DFT results

r²SCAN+rVV10 predicts that the (001) surface of Si3C (Cmcm) (8.3 Å film) (remark: doubtful: it includes the strain energy of another functional's geometry) has a surface energy γ of 1.83 J m-2. r2SCAN meta-GGA gives a neutral native vanadium interstitial in Ba₃Hf₂VO₉ (P3̄m1) (30-atom cell) (remark: doubtful) a D(E) averaged from about 0.4 eV below to about 0.4 eV above EF of 0.132 states/eV per atom. r²SCAN+SOC gives the (11-20) surface of SrY2S3 (P-3m1) (4.0 Å film) a D(E) averaged from about 0.2 eV below to about 0.2 eV above EF of 0.523 states/eV per atom. vdW-DF-C09 predicts that a (100)-oriented surface of MgCd₂Hg₂Te₅ (Imm2) (9.2 Å film) has a CBM depth below vacuum of 3.99 eV.